DFT results

DFT (PBE) predicts that YCoIrGa2 in P4/nmm has a magnetic moment of 0.00 μB per atom. r2SCAN meta-GGA gives Ir4PtB2 in R-3m, rhombohedral a magnetic moment of 0.00 μB per atom. r2SCANh predicts that wurtzite-derived Mg2SbN3 in Cmc2_1, orthorhombic has a magnetic moment of 0.00 μB per atom. DFT (PBE) gives Cu2Be3S5 in I-4m2, tetragonal a magnetic moment of 0.00 μB per atom. r2SCAN+U+rVV10 predicts that Sr3CrO5 in Pmmm, orthorhombic has a magnetic moment of 0.00 μB per atom. r2SCAN+rVV10 predicts that AgLuTe2 in R-3m, rhombohedral has a magnetic moment of 0.00 μB per atom. r2SCAN+rVV10 gives Na2(NH3)H2 in Cm, monoclinic a magnetic moment of 0.00 μB per atom. r2SCAN+rVV10 predicts that NaNbOBr4 in P1, triclinic has a magnetic moment of 0.00 μB per atom. r2SCAN+rVV10 gives Gd2GeBr2 in P-3m1, trigonal a magnetic moment of 0.00 μB per atom. r2SCAN+rVV10 predicts that Cu2SiTe3 in Cc, monoclinic has a magnetic moment of 0.00 μB per atom. r2SCAN+rVV10 predicts that RbOH·2H2O in P4mm has a magnetic moment of 0.00 μB per atom. r2SCAN meta-GGA predicts that CeOF2 in Pna2_1, orthorhombic has a magnetic moment of 0.00 μB per atom.